Calculated properties

Formula & Symmetry & Theory & Result \\
\hline
Bi$_7$Zr$_{10}$ & P-31m & r2SCAN meta-GGA & elastic tensor component C$_{11}$ 171 GPa; elastic tensor component C$_{12}$ 74.2 GPa; elastic tensor component C$_{13}$ 68.1 GPa; elastic tensor component C$_{33}$ 168 GPa; elastic tensor component C$_{44}$ 37.0 GPa; elastic tensor component C$_{15}$ 8.4 GPa \\
AlMgNi & Pnma & r2SCAN meta-GGA & cell volume per atom 15.0 Å³ per atom \\
Br$_7$InTl$_4$ & C2/m & r²SCAN+SOC & spin-orbit-induced spin splitting in the valence band 0.00 meV; valence-band spin-splitting coefficient α 0.00 eV Å; conduction-band spin splitting 0.00 meV; conduction band spin splitting parameter α$_c$ 0.00 eV Å \\
As$_2$AuCuRb$_4$ & C2/m & r²SCAN+rVV10 shifted to the HSE06 gap & b-axis refractive index at 589 nm 2.54; index of refraction at 589 nm along a principal axis tilted 34° from a 3.06; refractive index (589 nm, 33° from c) 3.48 \\
Ga$_2$TaZn & P4/mmm & r2SCAN meta-GGA & wavelength at the reflectance minimum 460 nm; reflectance at the dip 42 % \\
Al$_2$BLaTc$_2$ & P4/mmm & r2SCAN meta-GGA & CIE 1976 lightness 72; a* (CIELAB colour) 10; b* value 8; C* (CIELAB color) 13 \\
C$_2$H$_4$N$_8$O$_2$Rb$_2$ & P2$_1$/c & HSE06 hybrid DFT & calculated bandgap 5.34 eV \\
InSe$_3$Sn & P-31m & r²SCAN+rVV10 & cell volume per atom 27.8 Å³ per atom \\
La$_{14}$Pt$_6$Ru$_3$ & P3m1 & r2SCAN meta-GGA & La 5d PDOS at E$_F$ (states/eV/La atom) 1.03; La 4f PDOS at E$_F$ (states/eV/La atom) 0.092; Ru 4d PDOS at E$_F$ (states/eV/Ru atom) 0.27; Pt 5d PDOS at E$_F$ (states/eV/Pt atom) 0.11 \\
Nb2PdPt6 & C2/m & r2SCAN meta-GGA & 4d-projected electron count per Nb site in the occupied bands 4.1; barycentre of the filled part of the Nb 4d band referenced to the Fermi energy -3.55 eV; 4d-projected electron count per Pd site in the occupied bands 9.2; barycentre of the filled part of the Pd 4d band referenced to the Fermi energy -3.76 eV; 5d-projected electron count per Pt site in the occupied bands 8.9; barycentre of the filled part of the Pt 5d band referenced to the Fermi energy -3.73 eV \\
CrMnP$_2$ & P2$_1$/m & r2SCAN meta-GGA & DOS at the Fermi level 0.43 per eV per atom \\
Hf3NbPd2 & P4/mmm & r2SCAN meta-GGA & E$_f$ -0.41 eV atom⁻¹ \\
Al$_2$CrPd$_9$ & P4/mmm & r2SCAN meta-GGA & slope of ln(magnetic moment) vs. ln(volume) 0.74; bulk modulus B 176 GPa \\
BeRbTe$_3$Y & Cmcm & r²SCAN+rVV10 & 4p-projected electron count per Rb site in the occupied bands 6.0; Rb 4p-band center vs. VBM (occupied states) -11.25 eV; 4d-projected electron count per Y site in the occupied bands 1.8; 5s-projected electron count per Te site in the occupied bands 1.7; Te 5s-band center vs. VBM (occupied states) -10.52 eV; 5p-projected electron count per Te site in the occupied bands 4.6 \\
MgMn2Pd9 & P4/mmm & r2SCAN meta-GGA & modulus of the manganese nuclear quadrupole coupling e²Qq/h 0.947 MHz; frequency of the uppermost Mn NQR line 0.284 MHz \\
Se$_3$Zr$_2$ & C2/c & r2SCAN meta-GGA & σ$_{abs}$/V for a small spherical nanoparticle in water at λ = 400–700 nm 17 μm²/μm³; σ$_{abs}$/V for a small spherical nanoparticle in water at λ = 700–1350 nm 15 μm²/μm³ \\
AuBaSb & P-6m2 & r²SCAN+rVV10 & imaginary part of the interband dielectric function at 0.5 eV 13; imaginary part of the interband dielectric function at 0.75 eV 8.7; imaginary part of the interband dielectric function at 1 eV 5.6; imaginary part of the interband dielectric function at 1.25 eV 6.0; imaginary part of the interband dielectric function at 1.5 eV 6.4; imaginary part of the interband dielectric function at 2 eV 26 \\
C$_4$H$_6$MnN$_6$O$_3$ & P2$_1$/c & r²SCAN+rVV10 & avg. Bader vol. (Mn) 10.0 Å^3; avg. Bader vol. (C) 7.0 Å^3; avg. Bader vol. (O) 17.7 Å^3; avg. Bader vol. (N) 18.6 Å^3; avg. Bader vol. (H) 2.0 Å^3 \\
Cu$_8$Ni$_4$Sr & I4/mmm & r2SCAN meta-GGA & bulk elastic modulus 129 GPa \\
FeO$_9$Se$_3$ & Cc & r²SCAN+U shifted to the HSE06 gap & refractive index n (λ → ∞) 1.90; optical dielectric constant 3.59; refractive index n (λ = 589 nm) 2.12; static electronic birefringence 0.071; refractive-index anisotropy at 589 nm 0.315; energy at which direct absorption first reaches 1 per micrometre 2.14 eV \\
K$_4$Nb$_2$O$_{23}$Si$_8$ & P-1 & HSE06 hybrid DFT & calculated bandgap 5.74 eV \\
Nb$_3$S$_3$Se & P6$_3$/m & r2SCAN meta-GGA & DOS at the Fermi level 0.44 per eV per atom \\
CdPaCl6 & R-3 & r²SCAN+rVV10 & spacing between the uppermost valence band and the next one of like spin 2.87 eV; separation of the valence-band edges of the two spin channels 2.89 eV \\
BaYCuTe2Se & Cmcm & r²SCAN+rVV10 & modulus of rigidity 29.7 GPa; E 73.9 GPa; Poisson ratio (ν) 0.24; density 6.02 g cm⁻³; bulk modulus B 47.9 GPa; A$_U$ 0.30 \\
Y3Ni8Rh & R-3m & r2SCAN meta-GGA & slope of ln(magnetic moment) vs. ln(volume) 2.23; bulk modulus B 147 GPa \\
Ca8Ag2Sn & C2/m & r2SCAN meta-GGA & imaginary part of the interband dielectric function at 3 eV 4.9; imaginary part of the interband dielectric function at 5 eV 2.9 \\
CuPd$_6$Ta & P4/mmm & r2SCAN meta-GGA & elastic tensor component C$_{11}$ 247 GPa; elastic tensor component C$_{12}$ 170 GPa; elastic tensor component C$_{13}$ 167 GPa; elastic tensor component C$_{33}$ 240 GPa; elastic tensor component C$_{44}$ 103 GPa; elastic tensor component C$_{66}$ 104 GPa \\
C$_{18}$H$_{30}$N$_{12}$NiO$_8$S$_6$ & P-1 & r²SCAN+rVV10 & avg. Bader vol. (Ni) 13.5 Å^3; avg. Bader vol. (C) 9.8 Å^3; avg. Bader vol. (O) 16.9 Å^3; avg. Bader vol. (N) 13.9 Å^3; avg. Bader vol. (H) 3.8 Å^3; avg. Bader vol. (S) 21.6 Å^3 \\
TiW$_3$ & Fm-3m & r2SCAN meta-GGA & imaginary part of the interband dielectric function at 3 eV 17; imaginary part of the interband dielectric function at 5 eV 20 \\
CaHf4S8 & R-3m & r2SCAN meta-GGA & imaginary part of the interband dielectric function at 0.5 eV 8.6; imaginary part of the interband dielectric function at 0.75 eV 1.4; imaginary part of the interband dielectric function at 1 eV 0.41; imaginary part of the interband dielectric function at 1.25 eV 0.11; imaginary part of the interband dielectric function at 1.5 eV 0.05; imaginary part of the interband dielectric function at 2 eV 0.05 \\
BaSrIr2N2 & P-4m2 & r2SCAN meta-GGA & E$_f$ -0.69 eV atom⁻¹ \\
Au$_2$Te$_3$Se & P-1 & r²SCAN+rVV10 & 4p-projected electron count per Se site in the occupied bands 4.4; barycentre of the filled part of the Se 4p band referenced to the Fermi energy -3.75 eV \\